Computed values

HSE06-D3(BJ)//r2SCAN+rVV10 with a CCSD(T) cluster correction gives the etch step (*Ge)(*Si)GeCl2 + Cl(g) → (*Ge)GeCl3 + *Si• (Cl• breaking the Ge-Si back bond, from the Ge side; once the site has reacted with 1 Cl2) on Cl-terminated Si0.5Ge0.5(100)-(2×1) surface with one Cl per dimer atom (at a site where one Ge atom starts bonded to Cl at 2.18, Cl at 2.27, Si at 2.44, Ge at 2.53 Å, 1.22 nm² cell) (remark: this method missed its lab check on barriers; includes the strain of a crowded layer; one random arrangement of the alloy; semilocal DFT tends to lower or remove radicals' barriers; the path was followed in a higher electronic state; the saddle may be that of another motion) an activation energy from the adsorbed state of 0.12 eV and an activation barrier in the reverse direction of 2.02 eV.